Simulation summary

monoclinic HfO₂, complex of substitutional Ta on the Hf site and substitutional Si on the Hf site (Ta_Hf–Si_Hf), charge 0, spin 1/2, about C1 symmetry, nucleus: Hf with 7 O at 2.04 to 2.24 Å, 3.46 Å from the atom with the most spin by DFT-HSE06 (remark: hardly checked against measurements for such a metal; the isotropic part lacks core polarization) => principal component of A(¹⁷⁷Hf) with the smallest absolute value 13.3 MHz, intermediate-magnitude principal value of the ¹⁷⁷Hf hyperfine tensor 13.7 MHz, principal component of A(¹⁷⁷Hf) with the largest absolute value 16.6 MHz